Computed values

At the r2SCAN meta-GGA level, CsKNbVN4 (F-43m) (1 + 1 superlattice) shows a volume of 19.6 Å³/atom. According to HISS, AlZr2HfN (Cmcm) has a volume of 17.0 Å³/atom. At the PET-OMat-S (machine-learned potential) level, InSmTeSe (R3m) (1/1 superlattice) shows a volume of 32.8 Å³/atom. According to PET-MAD-S 1.6 (machine-learned potential), Al5Cu (P4/mmm) has a volume of 15.0 Å³/atom.